Calculated properties

With DD-RSH-CAM, we obtain for lithium in an interstitial position in rock-salt lead selenide (Fm-3m) (remark: a lower state may be missing; this method missed its lab check) a maximum stable charge state of 1 e and a lowest thermodynamically stable charge state of 0.00 e.
Calculations on a surface Al atom (bonded to 5 O; 1.6 Å below the adsorbate-free surface's top heavy atom) beside reacted BCl3 (split into BCl2 (on O) and Cl (on Al)) on α-Al2O3(0001) after hydroxylation, with 5.1 OH/nm² in terminal and 5.1 OH/nm² in bridging positions (coverage = 0.73/nm2) with r²SCAN ΔSCF on r²SCAN+rVV10 geometries (remark: its lab check passed, but had no case like this; other products may be lower) yield an Al 2p3/2 BE shift from the substrate signal of 0.55 eV, an initial-state component of the Al 2p3/2 binding energy shift with respect to the substrate line of 0.22 eV and a final-state (screening) contribution to the Al 2p3/2 binding energy shift from the substrate line of 0.33 eV.
Calculations on a Ga atom (with a share of the trapped electrons; neighbours O at 1.94, 1.94, 1.96 and 2.10 Å; nearest metal Ga at 2.40 Å; 1.88 Å from the defect) at an O vacancy holding one H (charge -1; as H on metal; the missing O was bonded to 3 Ga; nearest metals Ga at 1.6 Å, Ga at 1.9 Å, Ga at 2.1 Å, Ga at 3.2 Å and Ga at 3.4 Å) in Ga2O3 (amorphous) with DFT-r2SCAN (remark: a learned potential made the glass; metals trap two of the electrons) yield a change in s-orbital occupation in the atomic sphere relative to the same atom in the defect-free structure of 0.09.
With DFT-HSE06, we obtain for Sn on Hf's site next to interstitial N in monoclinic HfO2 (P21/c) (charge 0, spin 1/2, about C1 symmetry, nucleus: O with 1 N at 1.32 Å and 2 Hf at 2.15 to 2.48 Å, part of the defect, 1.32 Å from the atom with the most spin) a principal component of A(¹⁷O) with the smallest absolute value of 26.7 MHz, an intermediate-magnitude principal value of the ¹⁷O hyperfine tensor of 30.6 MHz, an oxygen-17 hyperfine interaction tensor eigenvalue farthest from zero of -166 MHz and a core correction A_1c to the ¹⁷O Fermi-contact hyperfine coupling of 54.1 MHz.